Formula & Space group & Method & Result \\
\hline
Ni$_2$MnFe$_3$P$_6$O$_{24}$ & R3, rhombohedral & r2SCAN+U & phosphorus 3p occupation number per atom 1.0; barycentre of the filled part of the P 3p band referenced to the Fermi energy -5.27 eV; oxygen 2p occupation number per atom 5.1; barycentre of the filled part of the O 2p band referenced to the Fermi energy -3.10 eV \\
TbRh2Ge2 & I4/mmm & r2SCAN & germanium 4p occupation number per atom 2.8; barycentre of the filled part of the Ge 4p band referenced to the Fermi energy -3.99 eV \\
InSr$_6$Ba$_3$ & P2$_1$/m, monoclinic & r2SCAN & barium 5p occupation number per atom 6.0; barycentre of the filled part of the Ba 5p band referenced to the Fermi energy -14.76 eV; indium 5s occupation number per atom 1.7; barycentre of the filled part of the In 5s band referenced to the Fermi energy -5.00 eV; indium 5p occupation number per atom 3.4; barycentre of the filled part of the In 5p band referenced to the Fermi energy -0.96 eV \\
Mn$_4$VHf & R3m, rhombohedral & r2SCAN & hafnium 5d occupation number per atom 3.3; barycentre of the filled part of the Hf 5d band referenced to the Fermi energy -2.27 eV; vanadium 3d occupation number per atom 3.8; barycentre of the filled part of the V 3d band referenced to the Fermi energy -1.74 eV; manganese 3d occupation number per atom 5.7; barycentre of the filled part of the Mn 3d band referenced to the Fermi energy -2.85 eV \\
AlNb$_6$Te & Pm$\bar{3}$, cubic & r2SCAN & niobium 4d occupation number per atom 4.4; barycentre of the filled part of the Nb 4d band referenced to the Fermi energy -1.77 eV; aluminum 3p occupation number per atom 2.3; barycentre of the filled part of the Al 3p band referenced to the Fermi energy -2.29 eV; tellurium 5s occupation number per atom 1.5; barycentre of the filled part of the Te 5s band referenced to the Fermi energy -13.29 eV \\
Sc2NiPd & P4/mmm & r2SCAN & scandium 3d occupation number per atom 1.8; barycentre of the filled part of the Sc 3d band referenced to the Fermi energy -2.33 eV; nickel 3d occupation number per atom 8.9; barycentre of the filled part of the Ni 3d band referenced to the Fermi energy -2.14 eV; palladium 4d occupation number per atom 9.3; barycentre of the filled part of the Pd 4d band referenced to the Fermi energy -3.70 eV \\
NpPaCd$_2$O$_8$ & Cmmm, orthorhombic & r2SCAN & cadmium 4d occupation number per atom 9.9; DOS-weighted average of E − E$_{VBM}$ over occupied Cd 4d states -6.39 eV; protactinium 6d occupation number per atom 1.5; DOS-weighted average of E − E$_{VBM}$ over occupied Pa 6d states -3.01 eV; protactinium 5f occupation number per atom 1.6; DOS-weighted average of E − E$_{VBM}$ over occupied Pa 5f states -1.55 eV \\
AgSbSO$_2$F$_6$ & P2$_1$/c, monoclinic & r2SCAN & sulfur 3p occupation number per atom 2.2; DOS-weighted average of E − E$_{VBM}$ over occupied S 3p states -5.57 eV; oxygen 2p occupation number per atom 4.7; DOS-weighted average of E − E$_{VBM}$ over occupied O 2p states -3.89 eV; fluorine 2p occupation number per atom 5.6; DOS-weighted average of E − E$_{VBM}$ over occupied F 2p states -4.09 eV \\
CaRuB$_2$O$_6$ & R$\bar{3}$, rhombohedral & r2SCAN & ruthenium 4d occupation number per atom 5.9; DOS-weighted average of E − E$_{VBM}$ over occupied Ru 4d states -3.64 eV; boron 2p occupation number per atom 1.0; DOS-weighted average of E − E$_{VBM}$ over occupied B 2p states -6.18 eV; oxygen 2p occupation number per atom 5.0; DOS-weighted average of E − E$_{VBM}$ over occupied O 2p states -4.58 eV \\
Ga$_5$Cu$_2$Sc$_5$ & C2/m, monoclinic & r2SCAN & scandium 3d occupation number per atom 1.8; barycentre of the filled part of the Sc 3d band referenced to the Fermi energy -1.63 eV; copper 3d occupation number per atom 9.7; barycentre of the filled part of the Cu 3d band referenced to the Fermi energy -3.47 eV; gallium 4s occupation number per atom 1.2; barycentre of the filled part of the Ga 4s band referenced to the Fermi energy -6.59 eV \\
indium vanadate (InVO$_4$) & C2/m, monoclinic & r2SCAN & oxygen 2p occupation number per atom 4.8; DOS-weighted average of E − E$_{VBM}$ over occupied O 2p states -2.57 eV \\
In$_4$Ag$_2$PdBa & R$\bar{3}$m, rhombohedral & r2SCAN & barium 5p occupation number per atom 5.9; barycentre of the filled part of the Ba 5p band referenced to the Fermi energy -14.08 eV; palladium 4d occupation number per atom 9.4; barycentre of the filled part of the Pd 4d band referenced to the Fermi energy -3.20 eV; silver 4d occupation number per atom 9.8; barycentre of the filled part of the Ag 4d band referenced to the Fermi energy -5.32 eV \\
calcium trifluoromethanesulfonate (CaC$_2$S$_2$O$_6$F$_6$) & R$\bar{3}$, rhombohedral & r2SCAN+rVV10 & fluorine 2p occupation number per atom 5.3; DOS-weighted average of E − E$_{VBM}$ over occupied F 2p states -4.71 eV \\
OsAgTlCl$_6$ & C2, monoclinic & r2SCAN+rVV10 & thallium 6s occupation number per atom 1.9; DOS-weighted average of E − E$_{VBM}$ over occupied Tl 6s states -4.11 eV; thallium 6p occupation number per atom 0.8; silver 4d occupation number per atom 9.9; DOS-weighted average of E − E$_{VBM}$ over occupied Ag 4d states -2.35 eV; osmium 5d occupation number per atom 6.1 \\
ZrSi2 & Cmcm & r2SCAN & zirconium 4d occupation number per atom 3.4; barycentre of the filled part of the Zr 4d band referenced to the Fermi energy -3.09 eV; silicon 3p occupation number per atom 2.8; barycentre of the filled part of the Si 3p band referenced to the Fermi energy -4.06 eV \\
Zn$_2$MoTi$_3$ & P4/mmm, tetragonal & r2SCAN & titanium 3d occupation number per atom 3.0; barycentre of the filled part of the Ti 3d band referenced to the Fermi energy -1.42 eV; molybdenum 4d occupation number per atom 5.6; barycentre of the filled part of the Mo 4d band referenced to the Fermi energy -1.78 eV; zinc 3d occupation number per atom 9.9; barycentre of the filled part of the Zn 3d band referenced to the Fermi energy -7.19 eV \\